Calculated properties

Substitutional C on the Be site (C_Be) in wurtzite beryllium monoxide (P63mc) (charge -2, C relaxed off the site, like an interstitial beside a vacancy) was studied in r2SCAN, where its distance of the carbon atom from its nominal lattice position equals 1.71 Å.